Task: estimate the DFT (LDA) result for a tetragonal MnCoZn₂(100) slab (I4/mmm, tetragonal) (t_film = 7.3 Å).
Answer: net moment 1.15 μB per atom

Task: estimate the DFT-HSE06 result for TbPtSb (F-43m).
Answer: net moment 2.00 μB per atom

Task: estimate the DFT (LDA) result for a (010) surface slab of Hf₂TiIrO₈ (t_film ≈ 10 Å, surface ∥ parent {110}_tet) (remark: doubtful: the smearing may have much effect on the result).
Answer: net moment 0.03 μB per atom

Q: What does DFT-r2SCAN give for a monoclinic V₅Se₂S₂(001) slab (C2/m, monoclinic) (t_film = 6.4 Å) (remark: doubtful)?
A: The net moment is 0.47 μB per atom.

Task: estimate the DFT (LDA) result for an orthorhombic MnB₄(010) slab (Pnnm, orthorhombic) (t_film = 8.0 Å).
Answer: net moment 0.00 μB per atom

Task: estimate the HSE12s result for a (100) surface slab of RuCoNiAl (thickness ≈ 7 Å, Pt substituted for the outermost Al).
Answer: net moment 1.25 μB per atom

Task: estimate the DFT-PBEsol result for a monoclinic Fe₂Pt₄Ni₃(100) slab (C2/m, monoclinic) (t_film = 7.8 Å).
Answer: net moment 1.08 μB per atom

Task: estimate the BEEF-vdW result for MnPd (P4/mmm) (remark: not the ground state).
Answer: net moment 2.19 μB per atom

Q: What does r2SCAN+rVV10 give for orthorhombic CoCuCrS₄ (P222, orthorhombic) (remark: doubtful)?
A: The net moment is 0.29 μB per atom.

Task: estimate the SOGGA result for tetragonal MnCo₃Al₄ (P4/mmm, tetragonal).
Answer: net moment 0.22 μB per atom

Task: estimate the DFT-HSE06 result for a tetragonal LaCr₂P₂(101) slab (I4/mmm, tetragonal) (t_film = 7.1 Å).
Answer: net moment 1.27 μB per atom

Q: What does DFT-HSE06 give for a cubic CrCo₂Ge(110) slab (Fm3̄m, cubic) (t_film = 4.0 Å)?
A: The net moment is 1.54 μB per atom.

Q: What does DFT-PBEsol give for a tetragonal URh₂Ge₂(100) slab (P4/nmm, tetragonal) (t_film = 6.2 Å) (remark: not the ground state)?
A: The net moment is 0.52 μB per atom.

Q: What does DFT-PBEsol give for a trigonal LaRuSbO₆(112̄0) slab (P312, trigonal) (t_film = 5.3 Å)?
A: The net moment is 0.05 μB per atom.

Task: estimate the OFR2 result for tetragonal DyCuOSe (P4/nmm, tetragonal) (remark: not the ground state).
Answer: net moment 1.24 μB per atom

Task: estimate the DFT-HSE06 result for the (110) surface of Fe3Co2Pt4Ni (Pmm2) (4.3 Å film).
Answer: net moment 1.70 μB per atom